crystal & symmetry & case & method & remark & result \\
\hline
zinc-blende SiGe & F-43m, No. 216 & O in an interstitial position adjacent to Ge-site P (O_i–P_Ge), an ordered alloy, charge -1, C2v symmetry, local vibrational mode: the 3rd highest of 8 & HSE06 at r²SCAN's lattice & - & harmonic vibrational frequency (64-site supercell, single k-point) 474 cm-1 \\
the gas-phase dissociative ionization e⁻ + MnCp(CO)(OH2) → MnCp(OH2) + CO⁺ + 2 e⁻ & - & - & r²SCAN-D4//ωB97X-D3(BJ) & not checked against measurements; a ground state's spin is unsure & thermodynamic energy threshold E_thr at 0 K 15.32 eV \\
one Ir atom filling a monovacancy 3.1 Å beneath the W(100) surface & - & - & rev-vdW-DF2 & - & height of the iridium atom over the uppermost atoms of the pristine surface -3.04 Å; Ir displacement from the ideal lattice site 0.04 Å; r(Ir–nearest W) 2.75 Å; Ir Bader charge -1.13 e; greatest distance moved by a host atom 0.24 Å \\
zircon-type ZrSiO4 & - & vacancy on the Si sublattice (V_Si), charge 0, spin 1, about C1 symmetry, nucleus: O with 2 Zr at 1.97 Å, 2.44 Å from the atom with the most spin & HSE06 hybrid DFT & a lower, rearranged state exists; the state is in doubt & spin-up minus spin-down p occupation in the atom's PAW sphere 0.033 electrons \\
amorphous SiO2 with 4.1 OH per nm² & - & reaction O-H* + Si3H8 → O-SiH2(SiH3)* + SiH4 (first ligand exchange), 1.45 nm² cell & RPBE//r²SCAN+rVV10 & r2SCAN+rVV10 missed its lab check on barriers; one patch of a glass that a learned potential made & E_a (from the adsorbed state) 1.70 eV; transition-state energy relative to the separated reactants 2.14 eV; reverse activation energy relative to the adsorbed products 2.49 eV; overall barrier height including desorption, max(E_j − E_i) over all states i and later states j 2.14 eV \\
gas-phase ligand exchange InCl3 + Si(CH3)3(N(CH3)2) → In(N(CH3)2)Cl2 + SiCl(CH3)3 & - & - & PW6B95-D3(BJ)//ωB97X-D3(BJ) & not checked against measurements; the saddle lies below the separated products & Δ‡H at 298 K (singlet PES, referenced to separated reactants) 24.5 kJ mol⁻¹ \\
wurtzite GaN & P63mc, No. 186 & vacancy on the Ga sublattice adjacent to N-site P (V_Ga–P_N), overall spin moment 0 μB when the defect charge is -1, 1 μB when it is -2 & HSE06 hybrid DFT & the same atoms are lower as another defect; a lower electronic state was found; such values missed their lab check & free-to-bound emission linewidth at 0 K (hole capture in charge state -2) 0.31 eV \\
Sn[N(CH3)2]4 on the clean Ti(0001) surface & - & coverage 0.84 per nm², reacted: split into SnC2H6N (on Ti), C2H5N (on Ti), 3 × H (on Ti), C2H6N (on Ti) and C2H4N (on Ti), 3 Sn-N and 3 C-H bonds opened & r²SCAN+rVV10 & may include a change of the slab's magnetic state; the slab's magnetism is unchecked; the slab's magnetism is probably much exaggerated; some Bader basins are ill defined & QTAIM net charge on the adsorbate's original atoms -6.45 e \\
Al & Fm-3m, No. 225 & kink in the B step (close-packed, with a triangular microfacet) on the (111) surface, derived from the unreconstructed high-index (17 19 9) face with one kink every 12.8 Å and 8.2 Å wide terraces & DFT (PBEsol) & - & reduction in kink energy due to relaxation 37 meV; excess broken bonds per kink over a straight step (bond length ≤ 3.41 Å) 1 \\
beta-Ga2O3 & C2/m, No. 12 & native Ga interstitial adjacent to Ga-site Ca (Ga_i–Ca_Ga), charge 0, on the Ga site with 6 O at 1.94 to 2.07 Å, atom: Ca with 6 O at 2.17 to 2.32 Å, part of the defect & r2SCAN meta-GGA & - & Ca Bader charge q (ground state) 1.56 e \\
CdF2(111) facet & - & reaction Cd* + 2 F* + H2(g) → Cd vacancy + CdHF(g) + HF(g) at a top Cd atom (originally bonded to 7 F), 1.50 nm² slab cell & rev-vdW-DF2//r²SCAN+rVV10 & r2SCAN+rVV10 missed its lab check on which materials etch & ΔE_rxn per atom removed (overall reaction) 3.72 eV \\
As2 Ga1 In1 & - & recoiling As atom, CuAu-ordered zinc blende, struck atom bonded to 2 Ga and 2 In, 144-atom supercell at 0 K, kick along [-1 0.25 0.08], 41° off the nearest bond, aimed 1.6 Å wide of the Ga atom 1.9 Å ahead, single trajectory following a 17.2 eV recoil & r2SCAN meta-GGA & not checked against measurements & trajectory's peak potential energy above that of the defect-free crystal 13.81 eV \\
polar o-phase Hf0.5Zr0.5O2 (Pca2_1) doped with Sr on 3.12% of cation sites, with 1.56% of the O sites vacant for charge compensation and a further 1.56% vacant uncompensated & - & zero external stress, one Zr16Hf15SrO62 SQS supercell, one domain, index 1 for the long axis and 3 for the polar axis, pointing along P relative to fluorite & DFT-LDA & not checked against measurements & second-order elastic constant C11 387 GPa; second-order elastic constant C22 391 GPa; second-order elastic constant C33 383 GPa; second-order elastic constant C23 139 GPa; second-order elastic constant C13 134 GPa; second-order elastic constant C12 161 GPa \\
monoclinic ZrO2 & P21/c & Sr on Zr's site next to a vacancy of O, charge -1, spin 1/2, on the O site with 3 Zr at a mean 2.09 Å, about C1 symmetry, nucleus: Zr with 6 O at 2.00 to 2.28 Å, 3.59 Å from the atom with the most spin & r²SCAN on HSE06 geometries & - & spin density integrated over the atom's Voronoi cell 0.233 electrons \\
N1 Ta1 & P-62m, No. 189 & Ta-site Co (Co_Ta), lowest-energy inequivalent site & PBEsol on r²SCAN geometries & not checked against measurements; may not be converged with the cell's size & heat of solution of cobalt (references: bulk Co and bulk Ta) 3.14 eV \\
a-In–Ga–Zn–O with cation ratio In:Ga:Zn = 2:3:1 & - & O atom (bonded to 2 In and 1 Ga at 1.90 to 2.10 Å), quenched structure 4, no defects & HSE06 on r²SCAN geometries & such values missed their lab check; a learned potential made the glass & C_Q (e²qQ/h) of ¹⁷O 6.48 MHz \\
a single W adatom on Mo(110) with Pb in a quarter of its top layer & - & - & transition-state theory on r²SCAN+rVV10 & not checked against measurements; the adatom is metastable, as it's lower once it enters or rearranges the surface; the added element's arrangement is assumed & per-path rate constant for hopping in the lowest-barrier direction at 25 °C 7.4e-21 s⁻¹; per-path rate constant for hopping in the lowest-barrier direction at 100 °C 2.6e-14 s⁻¹; per-path rate constant for hopping in the lowest-barrier direction at 250 °C 7.9e-07 s⁻¹; per-path rate constant for hopping in the lowest-barrier direction at 400 °C 0.011 s⁻¹ \\
Ge & Fd-3m & C on Ge's site at the perfect screw dislocation, Burgers vector 1/2⟨110⟩, line along ⟨110⟩, core structure: glide set, reconstructed with a double period, one defect per 16.1 Å of line & HSE06 on r²SCAN geometries & the same calculation in r2SCAN missed its lab check in Si; an electronic state is unsure & binding energy to the dislocation in charge state 0 (positive = attractive) 0.28 eV \\
chlorinated monoclinic HfO2(-111), with 2.3 terminal Cl and 6.9 bridging Cl per nm² & - & one impact of a neutral 50 eV Ar atom, incident along the normal, on a line that passes 0.48 Å from Cl 1.1 Å above the top and 1.72 Å from Hf 0.6 Å below the top, slab at 0 K & r²SCAN molecular dynamics & one trajectory, not a mean & maximum depth d_max of Ar below the topmost host atom (negative above it) -0.88 Å; nearest approach of the impinging particle to any chlorine atom 1.41 Å; nearest approach of the impinging particle to any hafnium atom 2.53 Å; nearest approach of the impinging particle to any oxygen atom 2.24 Å; maximum O recoil energy in the slab 3.96 eV; maximum Hf recoil energy in the slab 6.75 eV \\
wet chemical oxidation of the Ga-As bond in GaAs (cluster model Ga(OH)2(H2O)-AsH2) by aqueous H2O2 & - & extra explicit H2O: 6, etchant: 1 mol/L, reaction type: multistep oxidation & r²SCAN-D4/SMD//B3LYP-D4 & this method missed its lab check; includes the metal's uptake of water; the metal may hold too few waters & complexation free energy at 25 °C (reactant complex minus separated reactants) -21.4 kJ mol⁻¹; Gibbs energy of the first transition state relative to the separated reactants (Ga-O forms, Ga-O breaks and 2 H transfers, 25 °C) 18.9 kJ/mol; Gibbs free energy change from the separated reactants to the bond-intact intermediate bearing a new non-water ligand on the metal center at 25 °C -18.6 kJ mol⁻¹; Gibbs free energy of TS2 (As–O bond formation, Ga–As and O–O bond cleavage, H transfer) relative to the separated reactants at 25 °C 33.3 kJ mol⁻¹; Gibbs energy ΔG of the post-reactive complex relative to the reactants at infinite separation (25 °C) -323.0 kJ mol⁻¹ \\
gaseous CrCp(CO)(NO) & - & name: carbonyl(cyclopentadienyl)(nitrosyl)chromium & ωB97M-V//ωB97X-D3(BJ) & spin-contaminated & anion relaxation energy (E_relaxed − E_neutral geometry) -0.25 eV \\
first transition state in the aqueous cleavage of the Si-C bond of Si(OH)3-CH3 (a cluster model of a low-k organosilicate) by acid hydrolysis with H3O⁺ & - & 1 further explicit water, etchant at 1 mol/L, dissociative path; at this point: Si-C breaks and H transfer & ωB97M-V/SMD//B3LYP-D4 & - & Si–C(leaving group) Wiberg bond index 0.47; intrinsic atomic orbital partial charge on the central silicon atom 1.94 e; leaving-carbon IAO charge -0.93 e \\
an O vacancy near the interface of SiO2 on Si0.75Ge0.25(001) strained to Si & - & 5.7 Å into the amorphous SiO2 from interface 1, total charge 0, reaction: Si-Si + HF → Si-F + H-Si & r2SCAN meta-GGA & one path at one site in one model; not checked against measurements & E_TS relative to neutral site + HF(g) 1.16 eV; energy of the final state with respect to the neutral site plus free HF -2.60 eV \\
amorphous In-Ga-Zn oxide (In:Ga:Zn = 1:3:6) & - & Zn atom (neighbours O at 1.98, 2.02 and 2.04 Å; H at 1.67 Å; nearest metal Zn at 2.86 Å; 1.67 Å from the defect) at an O vacancy holding one H (charge -1; as H on metal; the missing O was bonded to 1 Ga and 3 Zn; nearest metals Zn at 1.5 Å, Ga at 1.7 Å, Zn at 2.0 Å, Zn at 2.3 Å and Ga at 3.4 Å) & HSE06 ΔSCF on r²SCAN geometries & not checked against measurements; a learned potential made the glass; metals trap two of the electrons, and in HSE06 such forms are almost never as stable as charge +1; without the cell's charged background, about 0.2 eV higher per unit of positive charge & E_B(Zn 2p) − ⟨E_B(Zn 2p, defect-free film)⟩ 0.45 eV \\